{"formula": "WNbTlO6", "sg": "No. 216", "xc": "r2SCAN+U", "magnetization M [μB/atom]": 0.00}
{"formula": "Zr2H3S2", "sg": "R-3m", "xc": "r²SCAN", "magnetization M [μB/atom]": 0.00}
{"formula": "BaMg2Bi2", "sg": "Pnma", "xc": "HSE06+D3", "magnetization M [μB/atom]": 0.00}
{"formula": "TaTi2", "sg": "No. 191", "xc": "r²SCAN", "magnetization M [μB/atom]": 0.00}
{"formula": "CdZnGe2As4", "sg": "I-4", "xc": "HSE06", "magnetization M [μB/atom]": 0.00}
{"formula": "Fe2VAl", "sg": "I-4m2", "xc": "r²SCAN", "magnetization M [μB/atom]": 0.80}
{"formula": "Li3LuAt6", "sg": "C2", "xc": "r2SCAN+rVV10", "magnetization M [μB/atom]": 0.00}
{"formula": "NbBa2O4", "sg": "No. 123", "xc": "r²SCAN", "magnetization M [μB/atom]": 0.00}
{"formula": "Al6CoSi2", "sg": "No. 189", "xc": "r²SCAN", "magnetization M [μB/atom]": 0.00}
{"formula": "TaNi2TeSe", "sg": "Pnma", "xc": "r2SCAN+rVV10", "magnetization M [μB/atom]": 0.00}
{"formula": "Fe3MnSi4", "sg": "No. 146", "xc": "r²SCAN", "magnetization M [μB/atom]": 0.65}
{"formula": "Cu3Ni5Mn2Gd2", "sg": "No. 63", "xc": "r²SCAN", "magnetization M [μB/atom]": 0.50}
{"formula": "Pd5Fe3", "sg": "No. 65", "xc": "r²SCAN", "magnetization M [μB/atom]": 1.45}
{"formula": "Zn2Pt4TiHf", "sg": "No. 123", "xc": "PBEsol", "magnetization M [μB/atom]": 0.00}
{"formula": "SnPbSe2", "sg": "No. 160", "xc": "HSE06", "magnetization M [μB/atom]": 0.00}
{"formula": "TaInO2F2", "sg": "No. 123", "xc": "HSE06", "magnetization M [μB/atom]": 0.00}